First-principles data

| Compound | Case | Method | Remark | Magnitude of the difference between its faces' vacuum levels [eV] |
|---|---|---|---|---|
| M-phase (P21/c) ZrO2 (100) film with 6 layers of metal ions and vacuum on both sides | double-sided H2O adsorption, 1 per side per 28 Å² cell | PBEsol on r²SCAN+rVV10 geometries | not checked against measurements; sensitive to the arrangement of H | 0.00 |
| substrate-free Hf0.5Zr0.5O2 film with a thickness of 8 cation layers, cut parallel to the (110) plane of the polar Pca21 crystal | 1:1 replacement of O with NH on both faces, 3 per face per 37 Å² cell, Hf and Zr occupying alternate planes, polar along c | PBEsol on r²SCAN+rVV10 geometries | not checked against measurements; sensitive to the arrangement of H | 0.00 |
| a free-standing (-111) film of 5 cation layers cut from monoclinic (P21/c) HfO2 | with 6 H2O taken up on each face per 44 Å² cell | PBEsol on r²SCAN+rVV10 geometries | not checked against measurements; some molecules are loosely bound and turn easily; sensitive to the arrangement of H | 0.01 |
| freestanding rutile-type TiO2 (P42/mnm) nanosheet with (110) faces and a thickness of 4 cation layers | 1 adsorbed NH3 per face in a 2×1 cell (38 Å²) | PBEsol on r²SCAN+rVV10 geometries | not checked against measurements; sensitive to the arrangement of H | 0.00 |